Calculated properties

PET-OMat-S (machine-learned potential) gives tetragonal AlNiPt [No. 107] a bulk modulus of 182 GPa. LDA predicts that NaHF2 [R-3m] (remark: doubtful: it includes the strain energy of another functional's geometry) has a formation energy of -2.44 eV per atom. As measured, NaHF2 (R-3m) has a formation enthalpy of -906 kJ/mol (298 K). PW91 gives sphalerite (SZn) (at 1.5 gigapascals) an electron effective mass of 0.18 electron masses. In experiments on SZn (zincblende, F-43m) at ambient pressure, the electron mass is 0.3 m_e (298 K). GGA-PBEsol predicts that AlBN2 [P-4m2] has a volume of 8.1 Å³ per atom. r2SCAN+D3(BJ) gives trigonal BaGe2 [No. 164] a formation energy of -0.62 eV per atom. PET-OMat-S (machine-learned potential) gives tetragonal Ga2InPSb2 [No. 119] a volume of 28.8 Å³ per atom. GGA-PBEsol predicts that tetragonal NiPdSi4 [No. 123] (at the lattice parameters of CoNiSi4) has a resistivity times mean free path, ρλ (along c) of 13.86 10⁻¹⁶ Ω m². MACE-MPA-0 (machine-learned potential) gives trigonal C2SiZr [No. 156] a shear modulus (Hill average) of 28.33 GPa, a Young's modulus (Hill average) of 79.81 GPa, an elastic constant C11 of 205.1 GPa, an elastic constant C12 of 112.5 GPa, an elastic constant C13 of 109.1 GPa and an elastic constant C33 of 240.9 GPa.